Simulation summary

low-density amorphous structure of InGaZnO4 at 5.53 grams per cubic centimetre, O atom (neighbours In at 2.03 Å (which has 5 O), In at 2.09 Å (6 O), In at 2.16 Å (4 O); 3.35 Å from the defect) at an O vacancy (charge 0; the missing O was bonded to 3 In and 1 Ga; nearest metals In at 1.7 Å, Ga at 1.8 Å, In at 2.4 Å, In at 2.6 Å and Zn at 3.3 Å) by r²SCAN with a full core hole (remark: such values missed their lab check; a learned potential made the glass) → shift of the onset of the O K-edge absorption (relative to the same atom without the defect) -0.22 eV, shift of the centroid of the O K-edge absorption (relative to the same atom without the defect) 0.15 eV